Computed values

[DFT-r2SCAN] O interstitial near the amorphous Al2O3/amorphous In3GaZn2O8 interface, 3.4 Å into the amorphous In3GaZn2O8 from interface 2, bonded to 1 In + 1 O + 1 Zn at charge 0, bonded to 1 In + 2 Zn at charge -2 (remark: one site in one model; shallow levels aren't counted; the defect moves or rebonds away from this site; its depth differs with its charge): preferred charge state for a Fermi level at the valence band top of amorphous In3GaZn2O8 = 0.00 e, stable charge state with the Fermi level at the conduction band minimum of a-In3GaZn2O8 = -2 e
[HISS] Zn-on-Hf substitutional defect near the amorphous HfO2/amorphous In3GaZn2O8 heterointerface, 1.7 Å into the amorphous HfO2 from interface 2, at a site bonded to 6 O (remark: one site in one model; shallow levels aren't counted): preferred charge state for a Fermi level at the valence band top of amorphous In3GaZn2O8 = 2 e, stable charge state with the Fermi level at the conduction band minimum of a-In3GaZn2O8 = -2 e